Computed values

When CsAl2Ti2F15 in No. 5 is calculated with r2SCAN meta-GGA, the bulk modulus B_0 is 27 GPa.

When Ir10Au22Be15 in P2/m (compare: mixture) is calculated with DFT (PBEsol), the volume V from the PBE functional revised for solids (PBEsol) is 13.56 Å³/atom and the E_form at the PBEsol level is -0.311 eV atom⁻¹.

We ran HSE06 hybrid DFT on CuAlI4 in No. 23 and found that its calculated energy band gap is 4.12 eV.

When the (01-12) surface of α-Ga2O3 in R-3c is calculated with r2SCAN meta-GGA, the surface formation energy is 1.54 J/m2.

When CuZnSc2AlO6 in P2/m is calculated with r2SCAN meta-GGA, the calculated energy band gap is 2.47 eV.

We ran r²SCAN+rVV10 on a PtCu2Zn(001) slab in No. 123 and found that its surface formation energy is 2.09 J/m2.

We ran r2SCAN meta-GGA on Sc2MgHfGa2B7 in No. 166 and found that its calculated energy band gap is 0.00 eV.

When BaLa4As4S in No. 139 is calculated with r²SCAN+rVV10, the bulk modulus B_0 is 65 GPa.

We ran HSE06 with spin-orbit coupling where it matters, averaged at 300 K, over all directions on LaAlN2 in No. 129 and found that its avg. m_h* at the HSE06 level is 0.72 m_e.

We ran the study of doping limits (r²SCAN, against HSE06's band edges) on BaBi2O6 in No. 162 and found that its p-type dopability limit above the valence band edge is 1.31 eV and its E_CBM − E_pin for n-type doping is -1.14 eV.

We ran the study of adsorption in HSE06+D4 (starting from r²SCAN+rVV10's structures) on a Ga2AlAs3(010) slab in No. 31 and found that its adsorption energy of oxygen from HSE06 with the D4 dispersion correction is 1.16 eV, its adsorption energy of sulfur from HSE06 with the D4 dispersion correction is -0.19 eV and its E_ads(O) − E_ads(S) (HSE06+D4) is 1.35 eV.

When PdPt3Sc4O14 in R-3m (temperature: 1600) is calculated with PET-MAD, the thermal expansion anisotropy (α_max − α_min along the cell axes) from 300 K to 1600 K in MD with a universal potential is 1.3 ×10⁻⁶ K⁻¹.

When CdZn3In4Ge4N12 in P1 is calculated with r2SCAN meta-GGA, the G is 76 GPa and the Young's modulus E is 198 GPa.

We ran r2SCAN meta-GGA on Na2BiCu4O8 in No. 72 and found that its formation energy with respect to competing phases is 38 meV per atom.

We ran r2SCAN meta-GGA on a Ni12Si(211) slab in No. 204 and found that its E_vac − E_F is 4.49 eV.

We ran r²SCAN+rVV10 on Be4N2HF in I-42m and found that its mass density is 2.31 g cm⁻³, its formation energy with respect to competing phases is 187 meV per atom and its E_coh is 4.82 eV atom⁻¹.

When a BeGaSiN3(110) slab in No. 9 is calculated with r2SCAN meta-GGA (remark: may be polar), the surface formation energy is 2.28 J/m2.

When an Y2Mg3ONSe3Br(11-3) slab in No. 11 is calculated with r²SCAN+rVV10, the surface formation energy is 0.70 J/m2.

We ran HSE06 hybrid DFT on TlLa3O6 in R-3 and found that its calculated minimum direct energy gap is 3.67 eV and its calculated band gap including spin-orbit coupling is 3.65 eV.

We ran r2SCAN meta-GGA on Ta6W5Hg2 in No. 139 and found that its heat of formation is 0.04 eV atom⁻¹.

When ZrSeS in No. 74 is calculated with r²SCAN+rVV10, the average volume per atom is 24.7 Å³/atom.

When Zn5In4As4Te5 in Imm2 is calculated with r²SCAN+rVV10, the G is 27 GPa and the Young's modulus E is 69 GPa.

We ran r2SCAN meta-GGA on WNi6Sb in No. 11 and found that its average volume per atom is 12.1 Å³/atom.

When a Ti2FeCo3Si2(111) slab in No. 224 is calculated with r2SCAN meta-GGA, the surface formation energy is 2.63 J/m2.

We ran r2SCAN meta-GGA on K3Li4Ba4Zn4GaF24 in R3m and found that its bulk modulus B_0 is 67 GPa.

When HgZn3O4 in P21 is calculated with r²SCAN+rVV10, the heat of formation is -1.31 eV atom⁻¹.

We ran DFT (PBEsol) on 9R-barium ruthenium trioxide in No. 166 and found that its bulk modulus B_0 is 123 GPa.

When FeCo4Ga5 in P4/mmm is calculated with r2SCAN meta-GGA, the heat of formation is -0.15 eV atom⁻¹.

We ran r²SCAN+rVV10 on ZnMn(BO3)2 in No. 148 and found that its largest site-resolved magnetic moment is 2.52 μB, its saturation magnetization is 0.00 T and its energy of the lowest non-ferromagnetic order relative to the ferromagnetic state is -1 meV per magnetic atom.

We ran r2SCAN meta-GGA on the (30-31) surface of Na3NiAg2Sn3 in P-62m (no spin) and found that its surface formation energy is 0.59 J/m2.

When Cs2RbBi2Ta3O12 in Cm is calculated with r²SCAN+rVV10, the average volume per atom is 19.3 Å³/atom.

We ran r2SCAN meta-GGA on Ni2BeSi2 in No. 164 and found that its calculated energy band gap is 0.00 eV.